First-principles data

1. tetragonal LaPd₅Al₂ (space group I4/mmm, tetragonal), (100) facet, 4.2 Å thick film: HSE (remark: doubtful: it includes the strain energy of another functional's geometry) E_surf 1.33 J/m²
2. CdHgZn2Se4 (space group Pm), Cu substituting for Hg, 1 in 4: GGA-PBEsol (remark: doubtful) net spin magnetic moment per cell 0.308 μB, highest spin moment of any atom 0.069 μB
3. monoclinic EuSeS (space group Cm, monoclinic): PBEsol+SOC DOS within ~0.4 eV of EF 1.500 states/eV per atom, highest spin moment of any atom 6.225 μB, maximum on-site orbital magnetic moment (absolute value) 0.642 μB
4. monoclinic PtAg₂Cu₃ (space group Cm, monoclinic): GGA-PBEsol DOS within ~0.4 eV of EF 0.321 states/eV per atom
5. Sr3AsSb (space group Pmmn), (100) surface, 9.5 Å film: LDA valence band maximum below the vacuum level 2.68 eV
6. monoclinic Ag₂Al₂TeSe₃ (space group C2, monoclinic): r²SCAN harmonic mean of the directional hole effective masses 0.423 mₑ, alloy formation enthalpy from the I4̄2d parent compounds AgAlTe₂ and AgAlSe₂ 10.18 meV per atom
7. tetragonal CaIr₄Zn₈ (space group I4/mmm, tetragonal): OFR2 DOS within ~0.4 eV of EF 0.372 states/eV per atom
8. PtAu4Cu5 (space group P4/mmm): r2SCAN+rVV10+SOC (remark: doubtful: it includes the strain energy of another functional's geometry) ΔEf -0.09 eV per atom
9. beta-YDS (space group C2/m, monoclinic), point defect Mo_Y, 1 of 6 replaced: GGA-PBEsol (remark: doubtful) theoretical largest energy gap near the Fermi level 2.699 eV
10. B1 niobium(IV) carbide, point defect Na_Nb, 1 of 16 replaced: BEEF-vdW DOS within ~0.4 eV of EF 0.367 states/eV per atom
11. trigonal In₄N₃As (space group P3m1, trigonal), (112̄0) facet, 3.7 Å thick film: N12 electron affinity 3.62 eV
12. monoclinic MgCd₃Hg₄Te₈ (space group Pm, monoclinic), point defect Bi_Hg (site 1 of 4), 1 of 8 replaced: GGA-PBEsol (remark: doubtful) substitutional energy 1.15 eV